Calculated properties

Calculations on Ba5OSe4 in I4, tetragonal with r2SCAN+rVV10 and r2SCAN yield a longitudinal piezoelectric e constant maximised over direction of 0.39 C/m², a maximum longitudinal piezoelectric strain coefficient of 5.1 pC/N, a maximum piezoelectric strain constant in shear of 8.6 pC/N, an unsigned hydrostatic piezo coefficient dh of 2.8 pC/N, a maximum longitudinal piezoelectric voltage coefficient of 48.5 mV m/N and a maximum k_t² of 1.7 %.

Calculations on CaMg2AsP in P3m1, trigonal with DFT-r2SCAN yield a longitudinal piezoelectric e constant maximised over direction of 0.07 C/m², a maximum longitudinal piezoelectric strain coefficient of 0.8 pC/N, a maximum piezoelectric strain constant in shear of 1.5 pC/N, an unsigned hydrostatic piezo coefficient dh of 0.4 pC/N, a maximum longitudinal piezoelectric voltage coefficient of 6.6 mV m/N and a maximum k_t² of 0.0 %.

Calculations on Fe-langasite Ba3Fe3TaSi2O14 with r2SCAN+U and HSE06 yield a longitudinal piezoelectric e constant maximised over direction of 0.44 C/m², a maximum longitudinal piezoelectric strain coefficient of 6.8 pC/N, a maximum piezoelectric strain constant in shear of 13.6 pC/N, an unsigned hydrostatic piezo coefficient dh of 0.0 pC/N, a maximum longitudinal piezoelectric voltage coefficient of 61.2 mV m/N and a maximum k_t² of 1.4 %.

With r2SCAN and PBEsol+U, we obtain for Cu2FeGeSe4 in I-42m, tetragonal a longitudinal piezoelectric e constant maximised over direction of 0.10 C/m², a maximum longitudinal piezoelectric strain coefficient of 1.4 pC/N, a maximum piezoelectric strain constant in shear of 3.5 pC/N, an unsigned hydrostatic piezo coefficient dh of 0.0 pC/N, a maximum longitudinal piezoelectric voltage coefficient of 9.9 mV m/N and a maximum k_t² of 0.1 %.

With r2SCAN+rVV10 and r2SCAN, we obtain for K4Au6S5 in P-62c a longitudinal piezoelectric e constant maximised over direction of 0.07 C/m², a maximum longitudinal piezoelectric strain coefficient of 4.5 pC/N, a maximum piezoelectric strain constant in shear of 9.0 pC/N, an unsigned hydrostatic piezo coefficient dh of 0.0 pC/N, a maximum longitudinal piezoelectric voltage coefficient of 71.1 mV m/N and a maximum k_t² of 0.2 %.

With DFT-r2SCAN, we obtain for PtGeTe in P2_13, cubic a longitudinal piezoelectric e constant maximised over direction of 0.13 C/m², a maximum longitudinal piezoelectric strain coefficient of 1.1 pC/N, a maximum piezoelectric strain constant in shear of 1.8 pC/N, an unsigned hydrostatic piezo coefficient dh of 0.0 pC/N, a maximum longitudinal piezoelectric voltage coefficient of 3.7 mV m/N and a maximum k_t² of 0.0 %.

Calculations on MgTa2O6 in P321 with DFT-r2SCAN yield a longitudinal piezoelectric e constant maximised over direction of 0.01 C/m², a maximum longitudinal piezoelectric strain coefficient of 0.0 pC/N, a maximum piezoelectric strain constant in shear of 5.1 pC/N, an unsigned hydrostatic piezo coefficient dh of 0.0 pC/N, a maximum longitudinal piezoelectric voltage coefficient of 0.0 mV m/N and a maximum k_t² of 0.0 %.

Calculations on ScGa7N8 in Cm with DFT-r2SCAN yield a longitudinal piezoelectric e constant maximised over direction of 0.92 C/m², a maximum longitudinal piezoelectric strain coefficient of 4.0 pC/N, a maximum piezoelectric strain constant in shear of 5.5 pC/N, an unsigned hydrostatic piezo coefficient dh of 0.2 pC/N, a maximum longitudinal piezoelectric voltage coefficient of 37.9 mV m/N and a maximum k_t² of 2.5 %.

Calculations on CaMg2WO6 in R3, rhombohedral with DFT-r2SCAN yield a longitudinal piezoelectric e constant maximised over direction of 0.77 C/m², a maximum longitudinal piezoelectric strain coefficient of 5.2 pC/N, a maximum piezoelectric strain constant in shear of 10.4 pC/N, an unsigned hydrostatic piezo coefficient dh of 0.6 pC/N, a maximum longitudinal piezoelectric voltage coefficient of 39.3 mV m/N and a maximum k_t² of 1.8 %.

Calculations on Sr2ScGaO5 in Ima2, orthorhombic with DFT-r2SCAN yield a longitudinal piezoelectric e constant maximised over direction of 0.63 C/m², a maximum longitudinal piezoelectric strain coefficient of 4.8 pC/N, a maximum piezoelectric strain constant in shear of 8.7 pC/N, an unsigned hydrostatic piezo coefficient dh of 3.2 pC/N, a maximum longitudinal piezoelectric voltage coefficient of 36.4 mV m/N and a maximum k_t² of 1.7 %.

With DFT-r2SCAN, we obtain for BiGaO3 in Pmc2_1, orthorhombic a longitudinal piezoelectric e constant maximised over direction of 4.63 C/m², a maximum longitudinal piezoelectric strain coefficient of 34.6 pC/N, a maximum piezoelectric strain constant in shear of 82.5 pC/N, an unsigned hydrostatic piezo coefficient dh of 19.6 pC/N, a maximum longitudinal piezoelectric voltage coefficient of 108 mV m/N and a maximum k_t² of 22.2 %.

With DFT-r2SCAN, we obtain for rhombohedral alite (Ca3SiO5) a longitudinal piezoelectric e constant maximised over direction of 0.33 C/m², a maximum longitudinal piezoelectric strain coefficient of 1.3 pC/N, a maximum piezoelectric strain constant in shear of 1.9 pC/N, an unsigned hydrostatic piezo coefficient dh of 3.2 pC/N, a maximum longitudinal piezoelectric voltage coefficient of 8.8 mV m/N and a maximum k_t² of 0.4 %.

Calculations on MgHgSe2 in Pna2_1, orthorhombic with r2SCAN+rVV10 and r2SCAN yield a longitudinal piezoelectric e constant maximised over direction of 0.33 C/m², a maximum longitudinal piezoelectric strain coefficient of 8.1 pC/N, a maximum piezoelectric strain constant in shear of 18.7 pC/N, an unsigned hydrostatic piezo coefficient dh of 1.2 pC/N, a maximum longitudinal piezoelectric voltage coefficient of 70.1 mV m/N and a maximum k_t² of 1.2 %.

Calculations on Ba3B6O11F2 in P2_1, monoclinic with DFT-r2SCAN yield a longitudinal piezoelectric e constant maximised over direction of 0.19 C/m², a maximum longitudinal piezoelectric strain coefficient of 2.1 pC/N, a maximum piezoelectric strain constant in shear of 5.6 pC/N, an unsigned hydrostatic piezo coefficient dh of 0.5 pC/N, a maximum longitudinal piezoelectric voltage coefficient of 26.5 mV m/N and a maximum k_t² of 0.3 %.

With r2SCAN and HSE06, we obtain for Y2Cu2O5 in Pna21 a longitudinal piezoelectric e constant maximised over direction of 0.08 C/m², a maximum longitudinal piezoelectric strain coefficient of 0.2 pC/N, a maximum piezoelectric strain constant in shear of 0.5 pC/N, an unsigned hydrostatic piezo coefficient dh of 0.8 pC/N, a maximum longitudinal piezoelectric voltage coefficient of 2.1 mV m/N and a maximum k_t² of 0.0 %.

Calculations on Sr4GeP4 in P-43n, cubic with r2SCAN+rVV10 and r2SCAN yield a longitudinal piezoelectric e constant maximised over direction of 0.08 C/m², a maximum longitudinal piezoelectric strain coefficient of 1.3 pC/N, a maximum piezoelectric strain constant in shear of 2.2 pC/N, an unsigned hydrostatic piezo coefficient dh of 0.0 pC/N, a maximum longitudinal piezoelectric voltage coefficient of 9.5 mV m/N and a maximum k_t² of 0.0 %.